Computed values

amorphous HfO2 with 6.7 OH per nm², bis(cyclopentadienyl)dimethylhafnium adsorbed on a full inhibitor layer of trimethoxy(propyl)silane (bound by Si(nPr)(OMe)3 + H* → SiC5H13O2* + CH4O; 2.5 per nm²), less one molecule per cell,, 1.19 nm² cell
functional: ωB97M-V//r2SCAN+rVV10
remark: not checked against measurements; one patch of a glass that a learned potential made
non-dissociative adsorption energy (negative if bound): -1.19 eV

CH3C(O)CHCO on the (111) surface of copper
functional: optB88-vdW//rev-vdW-DF2
remark: the same calculation in rev-vdW-DF2 missed its lab check on binding energies
ΔG_ads (harmonic approximation, 200 °C, 10 Pa): 0.39 eV
ΔG_ads (harmonic approximation, 300 °C, 10 Pa): 0.68 eV
ΔG_ads (harmonic approximation, 400 °C, 10 Pa): 0.96 eV

polar o-ZrO2 co-doped on the cation sublattice with Zn (3.12%) and W (3.12%), fully relaxed, single Zr30ZnWO64 SQS
functional: r2SCAN+rVV10
mass density: 6.162 g cm⁻³
effective polar phonon frequency: 299 cm-1

gas-phase reaction SiH3Cl → SiH3 + Cl
functional: ωB97M-V//PBE0-D3(BJ)
enthalpy of bond dissociation at 298 K: 460.5 kJ mol⁻¹
Gibbs free energy change of the reaction at 298 K and 1 bar: 421 kJ mol⁻¹
Gibbs free energy change of the reaction at 500 K and 1 bar: 394 kJ mol⁻¹
Gibbs free energy change of the reaction at 700 K and 1 bar: 367 kJ mol⁻¹

GaN(0001), with OH on three in four of the top Ga atoms and H2O on the rest, reaction O-H* + SiMe3(NMe2) → O-SiMe3* + HNMe2 (first ligand exchange), 1.05 nm² slab cell
functional: RPBE//r2SCAN+rVV10
remark: r2SCAN+rVV10 missed its lab check on barriers; a lower path may exist; the polar slab has an unscreened field
transition-state energy relative to the adsorbed state: 1.96 eV
transition-state energy relative to the separated reactants: 2.30 eV
ΔE‡_rev (adsorbed products): 1.87 eV
energetic span δE, max(E_j − E_i) with state j after state i, desorption included: 2.30 eV

layered hexagonal (held flat) Al0.75Sc0.25N with Hf on 18.8% of the cation sites and compensating vacancies on 6.25% of the cation sites, stress-free, one quasi-random Al24Sc12Hf9N48 cell
functional: r2SCAN+rVV10
ECN of Al: 4.2
average bond length of Al: 1.962 Å
ECN of Hf: 4.7
average bond length of Hf: 2.090 Å
ECN of Sc: 4.7
average bond length of Sc: 2.118 Å

Cl-covered Ge(110), reaction SiH4(g) + Cl* → H* + SiH3Cl(g) (exchange with a surface group; the two bonds swap partners) at a surface Ge atom, 1.36 nm² cell
functional: rev-vdW-DF2//r2SCAN+rVV10
remark: not checked against measurements; includes the strain of a crowded layer
transition-state energy relative to the adsorbed state: 1.72 eV
transition-state energy relative to the separated reactants: 1.45 eV
ΔE‡_rev (adsorbed products): 2.34 eV
energetic span δE, max(E_j − E_i) with state j after state i, desorption included: 1.72 eV

reaction Ti(N(CH3)2)* + H* → Ti* + HN(CH3)2* on Al-terminated γ-TiAl(110)
functional: r2SCAN+rVV10//rev-vdW-DF2
remark: the same calculation in rev-vdW-DF2 missed its lab check; the energy of spin polarization is rev-vdW-DF2's; the saddle is only one stage's, and another may be higher; DFT didn't follow the whole path; the slab's lower magnetic state isn't used
activation barrier with respect to the separately adsorbed reactants: 1.48 eV

silicon-doped Hf0.5Zr0.5O2, antipolar orthorhombic phase (Pbca), dopant concentration 6.25% of cation sites, polar-phase (001) in-plane lattice, ε_∥ = +1%, this phase in its lowest-energy epitaxial orientation, single quasirandom Hf15Zr15Si2O64 supercell
functional: r2SCAN+rVV10
average AIM (Bader) charge of Si: 3.26 e
average AIM (Bader) charge of Hf: 2.73 e
average AIM (Bader) charge of Zr: 2.69 e
average AIM (Bader) charge of O: -1.37 e

(Ca, Ta) co-doped anatase TiO2 (1 Ca_Ti + 2 Ta_Ti in 8 f.u.), stress-free P1 structure, lowest-energy arrangement identified
functional: DD-PBE0 on r2SCAN+rVV10 geometries
remark: not checked against measurements
theoretical band gap E_g: 3.74 eV

OH-terminated SiO2(101) (α-cristobalite, single silanols, 4.9 OH nm⁻²), etch step (*O)HfF3 + HF(g) + H2O(g) → *OH + HfF4(g) + H2O(g) (HF breaking the last Hf-O back bond, with H2O as the proton's relay; once the site has reacted with 2 HF; Hf in place of the reacting Si atom; the site also has a dative bond to *OH), periodic slab with a lateral area of 1.63 nm²
functional: RPBE//r2SCAN+rVV10
remark: not checked against measurements; a lower adsorbed state, with the proton already passed, may exist; the reference surface relaxed to a lower form
pre-reaction coadsorption energy of the two molecules (negative values indicate binding): -0.69 eV

InGaZnO4 in a low-density amorphous state at 4.75 g/cm³, O atom (bonded to 1 In, 1 Ga and 1 Zn; 3.22 Å from the defect) at an O vacancy holding two H (charge +2; as one H on metal and a hydroxyl; the missing O was bonded to 2 In and 1 Zn; nearest metals In at 2.0 Å, Zn at 2.5 Å, Zn at 2.8 Å, Zn at 3.7 Å and Ga at 4.0 Å)
functional: HSE06 on r2SCAN geometries
remark: such values missed their lab check; a learned potential made the glass; includes a lasting rearrangement of the glass
nuclear quadrupole coupling constant C_Q of ¹⁷O: 6.07 MHz